First-principles data

r2SCAN+rVV10 predicts that LiAsTeO6 (#163) has a magnetic moment of 0.00 μB/atom.